Computed values

GaIn$_2$P$_2$As in Imm2, biaxial ε$_∥$ = +1.5%, (001) plane | PBE+D3 | mean atomic volume 25.5 Å³/atom